Within r2SCAN meta-GGA, ScMg3Pt4 [Pmma, #51] is found to have a highest Γ-point phonon frequency without LO–TO splitting of 368 1/cm, a lowest optical phonon frequency of 24 1/cm and a vibrational frequency of scandium moving in phase with its own copies of 233 1/cm.